First-principles data

revTPSS predicts that B2 IrAl [Pm-3m] (remark: doubtful) has a mean Fermi velocity of 3.635 10⁵ m/s.